DFT results

- C12H14Cl4N2O2U (P-1): r2SCAN+rVV10 elastic constant (C45) 2.8 GPa, elastic constant (C46) -2.9 GPa, elastic constant (C56) -7.3 GPa